- monoclinic As2Se3 in P21/c, interstitial C: DD-RSH-CAM C–Se nearest-neighbour bond length for charge +2 1.81 Å, C–Se nearest-neighbour bond length for charge 0 1.76 Å, C–Se nearest-neighbour bond length for charge -1 1.82 Å, C–As nearest-neighbour bond length for charge -2 1.86 Å
- Cu_6 adsorbed on pristine β-Mo2N(001), most stable isomer lying flat on the surface: PBEsol (remark: the flat form isn't level) shortest Cu-Cu distance in the cluster 2.36 Å, nearest-neighbor distance to a surface N atom 2.01 Å, net Bader charge of the cluster -1.08 e, net Hirshfeld spin moment of the cluster 0.0 Bohr magnetons, cluster/support interaction energy with the isolated cluster kept at its adsorbed geometry (positive for attraction) 13.35 eV
- OH/H-terminated Si0.5Ge0.5(100) (OH on Si and H on Ge of each dimer, alternating sides along the row), surface O atom (bonded to H and Si; level with the surface's top heavy atom; one of 4 alike): r²SCAN on r²SCAN+rVV10 geometries (remark: one random arrangement of the alloy) Bader effective charge of oxygen in the ground state -1.44 e, Bader atomic charge q(O) in the core-hole final state, hole charge counted -0.90 e, highest minus lowest initial-state O 1s core-level shift (CLS) among like atoms 0.07 eV
- Me-amd overlayer on the Ru(0001) surface, 1.02 nm² cell, Me-amd: N,N'-dimethylacetamidinate: optB88-vdW//rev-vdW-DF2 (remark: not checked against measurements) average formation energy per adsorbate at a coverage of 1.0 nm⁻², relative to gas-phase CH4, NH3 and H2 2.47 eV, average formation energy per adsorbate at a coverage of 2.0 nm⁻², relative to gas-phase CH4, NH3 and H2 2.60 eV, average formation energy per adsorbate at a coverage of 2.9 nm⁻², relative to gas-phase CH4, NH3 and H2 2.69 eV, average formation energy per adsorbate at a coverage of 3.9 nm⁻², relative to gas-phase CH4, NH3 and H2 2.92 eV